Task: estimate the hybrid DFT (HSE06) result for a lattice vacancy next to a Li interstitial defect in Si (ground-state configuration in each charge state) (remark: the spin is unsure).
Answer: shift of the defect formation energy on +1.5% hydrostatic volume change, q = +1, Fermi level pinned at the valence band maximum -59 meV, strain-induced change in formation energy of the defect in charge state +1 with the Fermi level at the valence band maximum, most favourable orientation, (001) biaxial strain of +2% -1 meV and E_form(ε = +1%) − E_form(ε = 0), uniaxial σ ∥ [110], q = +1, EF = EV, lowest-energy orientation -24 meV

Q: What does hybrid DFT (HSE06) give for Al replacing Y next to F replacing O in C-type Y2O3 (ground-state configuration in each charge state) (remark: the supercell may bias an open shell's anisotropy; a charge isn't stable at this strain; not checked against measurements)?
A: The hydrostatic strain-induced shift in formation energy for charge state q = 0 at ΔV/V = +1.5% is 134 meV and the ΔEf at +2% biaxial strain in the (001) plane, lowest-energy defect orientation, q = 0 is 147 meV.

Task: estimate the hybrid DFT (HSE06) result for a Ga antisite on the Sb site next to a Ga antisite on the Sb site in GaSb (ground-state configuration in each charge state) (remark: the pair may not be bound; a charge isn't stable at this strain; not checked against measurements).
Answer: shift of the defect formation energy on +1.5% hydrostatic volume change, q = -3, Fermi level pinned at the valence band maximum 58 meV and strain-induced change in formation energy of the defect in charge state -3 with the Fermi level at the valence band maximum, most favourable orientation, (001) biaxial strain of +2% -388 meV